{"formula": "Al0.375Ga0.625As0.9375P0.0625/GaAs0.6875P0.3125 on GaAs(001)", "xc": "HSE06 + SOC", "electron barrier from the first layer into the second [eV]": -0.156, "hole barrier from the first layer into the second [eV]": -0.153, "theoretical first layer's gap [eV]": 1.858, "theoretical second layer's gap [eV]": 1.550}
{"formula": "AlSb(110) on CuAlTe₂(110)", "xc": "r2SCAN+rVV10", "remark": "this method missed its lab check", "conduction offset (film less substrate) [eV]": -0.21}
{"formula": "Tc(10-10) on CdP₂(100)", "xc": "r2SCAN+rVV10 with HSE06 band edges", "remark": "this method failed a lab check: a barrier's change between two metals on one substrate", "electron barrier [eV]": 0.81, "hole barrier [eV]": 1.31}
{"formula": "ZnSnP₂(110) on CuInSe₂(110)", "xc": "hybrid DFT (HSE06)", "remark": "not checked against measurements", "valence offset (film less substrate) [eV]": -0.13, "conduction offset (film less substrate) [eV]": 0.85}
{"formula": "junction between GaAs₀.₂₅Sb₀.₇₅ and AlAs₀.₃₁₂₅Sb₀.₆₈₇₅ grown on GaSb(110)", "xc": "HSE06 + SOC", "electron barrier from the first layer into the second [eV]": 0.736, "hole barrier from the first layer into the second [eV]": 0.480, "theoretical first layer's gap [eV]": 0.244, "theoretical second layer's gap [eV]": 1.460}
{"formula": "amorphous ZrO2 on Si", "xc": "r2SCAN with hybrid band edges, after melting in r2SCAN", "remark": "this method failed its lab check", "electron barrier [eV]": 1.119, "hole barrier [eV]": 3.212, "lab value": "the interface of Si with ZrO2: conduction band offset = 1.4 eV (ZrO2's edge is the higher, derived from valence band offset and gap, photoemission), valence band offset = 3.15 eV (Si's edge is the higher, film, XPS)"}
{"formula": "Fm-3m Al(100) on P4/nmm WO3(001)", "xc": "r2SCAN+rVV10", "shortest distance across [Å]": 1.77, "interface dipole [eV]": -1.52}
{"formula": "Ce(111)/scheelite-type LiYF₄(112) stack", "xc": "r2SCAN+rVV10", "remark": "this method failed a lab check: a work of adhesion's change between two substrates", "work of separation [J/m²]": 0.73, "work of adhesion (at most twice the metal's surface energy) [J/m²]": 0.73, "contact angle [degrees]": 119}
{"formula": "VPt₂/c-BN(110) Schottky junction", "xc": "DFT (r2SCAN)", "interface energy [J/m²]": 3.72}
{"formula": "crystalline AgPt on amorphous ZrO2 with 7 O/nm² between them", "xc": "r2SCAN with HSE06 band edges", "remark": "a learned potential made the glass; doubtful", "hole barrier [eV]": 1.559}
{"formula": "Er₃Si₅/ZnTe(001) Schottky junction", "xc": "r2SCAN with HSE06 band edges", "remark": "this method failed a lab check: a barrier's change between two contacts on one III–V crystal; this method failed a lab check: a barrier's change between two nitrides or other such compounds on Si or Ge; 4f levels left out", "electron barrier [eV]": 0.81, "hole barrier [eV]": 1.15}
{"formula": "NbSi₂(0001) deposited on Ta₂C(0001)", "xc": "r2SCAN+rVV10", "work of separation [J/m²]": 5.08, "shortest distance across [Å]": 2.54, "contact potential [eV]": -1.04}
{"formula": "Ir(001) on WO3(001) (monoclinic tungsten trioxide structure)", "xc": "r2SCAN+rVV10", "spacing [Å]": 2.03}
{"formula": "P6/mmm YGa2(0001) on P21/c NdCuS2(001)", "xc": "r2SCAN+rVV10", "remark": "this method failed a lab check: work of separation", "work of separation [J/m²]": 1.89}
{"formula": "WRh3 on AlSb(001)", "xc": "DFT (r2SCAN)", "interface energy [J/m²]": 0.16}
{"formula": "HfTe₃(001) deposited on RbErO₂(0001)", "xc": "r2SCAN+rVV10", "remark": "this method failed a lab check: work of separation", "work of separation [J/m²]": 0.43}